First-principles data

Calculations on the reaction Ni(PF3)4* → Ni(PF3)3* + PF3* on Ni-terminated δ-Ni2Si(100) (axes b < a < c) with harmonic transition-state theory on optB88-vdW//rev-vdW-DF2 (remark: the same calculation in rev-vdW-DF2 missed its lab check on barriers; the barrier may be too low, as DFT didn't follow the whole path; no saddle, as the path falls straight to the products; a reactant or product has no intact minimum) yield a log10 of the reactive sticking probability at 300 °C of -0.2.